{"compound": "ZrO2", "space_group": "P42/nmc", "system": "Mg on Zr's site", "method": "DFT (r2SCAN)", "remark": "this charge state isn't settled", "distance between Mg and its nearest neighbor O in the +2 charge state [Å]": 1.91, "Mg dopant offset from the lattice site at q = +2 [Å]": 0.56}